Formula	Space group	Case	Theory	Remark	Result	expt.
Fe₃Co	#123	transition: Curie	PBE force theorem, mean field	-	TC (MFA, magnetic force theorem) 2160 K	-
Rh3Pt6B	P31m	-	r2SCAN meta-GGA	-	maximum local moment m_max 0.74 μ_B; magnetic polarization J 0.36 T; spin polarization ratio at the Fermi energy (absolute value) 22 %; ferromagnetic stabilization energy relative to the lowest competing magnetic order 12 meV per magnetic atom	-
Ca₃Fe₂O₅Br₂	#107	-	r²SCAN+rVV10	-	V/N 16.5 A^3/atom	-
RaOs2O6	P-31m	-	r2SCAN meta-GGA	the magnetic order is undecided	maximum local moment m_max 1.16 μ_B; magnetic polarization J 0.00 T	-
Li2Cu3SiP	Cmcm	-	r2SCAN meta-GGA	-	formation energy -0.24 eV/atom	-
Ca₃Lu₂Ge₃	#193	-	r2SCAN meta-GGA	-	formation energy -0.75 eV/atom	-
NaMn₂CrO₆	#15	-	GGA-PBEsol	-	calculated density 3.96 g/cc	-
CuAu-ordered copper aluminium disulphide	-	-	HSE06 with spin-orbit coupling	-	calculated bandgap energy 2.75 eV	CuAlS2 (chalcopyrite, I-42d): band gap = 3.49 eV (300 K, direct, electroreflectance)
Mg2CdBi2	P3m1	-	GGA-PBEsol	-	V/N 27.7 A^3/atom	-
ScMgAg	P4/mmm	-	r2SCAN meta-GGA	-	V/N 20.6 A^3/atom	-
LiAcGeO₄	#82	-	r2SCAN meta-GGA	-	magnetization M 0.00 Bohr magnetons per atom	-
UTi₂Ta₂N₅	#166	-	r2SCAN meta-GGA	-	calculated density 11.73 g/cc; signed distance to the hull of all other phases (positive above) 57 meV/atom; cohesive energy per atom 7.05 eV/atom; N(EF) 0.38 per eV per atom	-